(11-20) 180° domain wall in R3c LiNb0.250Ta0.750O3, the Y wall, one random arrangement of 220 sites
functional: r²SCAN+rVV10
remark: not checked against measurements
domain-wall energy: 105 mJ/m²
average barrier to domain-wall displacement by one step with the wall constrained to stay planar: 29 mJ/m²

(010) 180° domain wall in orthorhombic Pca21 Hf0.944Si0.056O2, same tetragonal pattern on both sides, polar layers in registry, one random alloy configuration, 216-site supercell
functional: HSE06 on r²SCAN+rVV10 geometries
remark: not checked against measurements; the walls aren't all flat; a lower form on the path isn't counted
domain-wall energy: 110 mJ/m²
mean barrier for the wall to move one step, held flat (with oxygen staying in its cation tetrahedron): 60 mJ/m²

(010) 180° domain wall in orthorhombic Pca21 HfO2, under +2% biaxial strain in the plane perpendicular to the polar axis, tetragonal pattern retained, polar layers displaced by ½ unit cell
functional: DFT (PBEsol)
remark: not checked against measurements
domain-wall energy: 276.2 mJ/m²
E_m of the whole wall for one step, with O retained in its cation tetrahedron: 30.7 mJ/m²
polarization step across the wall, oxygen staying in its cation tetrahedron: 94.2 μC/cm2

the 180° domain wall on (31-40) in wurtzite LiI, an IDB* with a kink every 3½ cells, whose step moves those kinks, at -3% biaxial strain across the polar axis
functional: r²SCAN+rVV10
remark: not checked against measurements
domain-wall energy: 41.3 mJ/m²
domain-wall migration barrier per unit area: 22.0 mJ/m²
critical electric field for barrier-free rigid-wall translation at 0 K: 21 MV/cm
polarization change across the domain wall: 49.9 μC/cm2

180° polarization domain wall on (10-10) in wurtzite-structure AlN, IDB* (zigzag) inversion domain wall, biaxial strain -2% normal to the polar axis
functional: DFT (r2SCAN)
remark: not checked against measurements
domain-wall energy: 267.1 mJ/m²
domain-wall migration barrier per unit area: 658.4 mJ/m²
polarization change across the domain wall: 288.5 μC/cm2

180° polarization domain wall on (21-30) in wurtzite-structure Ga0.935Sc0.065N, array of kinks spaced 2.5 cells apart on an IDB*, wall moves as the kinks move, one random distribution of the atoms over 216 sites
functional: r²SCAN+rVV10
remark: not checked against measurements
domain-wall energy: 339 mJ/m²

the 180° domain wall on (10-10) in wurtzite Ga0.954B0.046N, the zigzag inversion boundary IDB*, one random arrangement of 216 sites
functional: HSE06 on r²SCAN+rVV10 geometries
remark: not checked against measurements
domain-wall energy: 301 mJ/m²
average barrier to domain-wall displacement by one step with the wall constrained to stay planar: 559 mJ/m²

180° polarization domain wall on (10-10) in wurtzite-structure MgSe, zigzag polarity inversion boundary (IDB*)
functional: DFT (PBEsol)
remark: not checked against measurements
domain-wall energy: 72.6 mJ/m²
domain-wall migration barrier per unit area: 162.5 mJ/m²
polarization change across the domain wall: 99.9 μC/cm2

(010) 180° domain wall in orthorhombic Pca21 ZrO2, with the tetragonal pattern reversed and the polar layers shifted by half a cell
functional: r²SCAN+rVV10
remark: not checked against measurements
domain-wall energy: 239.1 mJ/m²
E_m of the whole wall for one step, with O retained in its cation tetrahedron: 437.0 mJ/m²
electric field at which the rigid-wall migration barrier vanishes at 0 K, with oxygen staying inside its cation tetrahedron: 21 MV/cm
polarization step across the wall, oxygen staying in its cation tetrahedron: 107.4 μC/cm2
dilation across the domain wall: 4 pm

(010) 180° domain wall in orthorhombic Pca21 Zr0.806Ti0.194O2, same tetragonal pattern on both sides, polar layers in registry, one random alloy configuration, 216-site supercell
functional: r²SCAN on r²SCAN+rVV10 geometries
remark: not checked against measurements; the walls aren't all flat
domain-wall energy: 49 mJ/m²

180° DW on (100) in tetragonal BaTiO3, at -2% biaxial strain perpendicular to the polar axis
functional: r²SCAN+rVV10
remark: not checked against measurements
domain-wall energy: 21.2 mJ/m²
domain-wall migration barrier per unit area: 99.9 mJ/m²
critical electric field for barrier-free rigid-wall translation at 0 K: 6.1 MV/cm
polarization change across the domain wall: 92.3 μC/cm2
dilation across the domain wall: 1 pm
largest Bloch-like polar displacement in the wall: 0.000 Å

180° polarization domain wall on (31-40) in wurtzite-structure CuBr, an IDB* broken by a kink at every 3.5 cells, which steps forward by shifting these kinks along, with both directions across the polar axis strained by -3%
functional: DFT (r2SCAN)
remark: not checked against measurements
domain-wall energy: -32 mJ/m²
domain-wall migration barrier per unit area: 30.8 mJ/m²
polarization change across the domain wall: 67.6 μC/cm2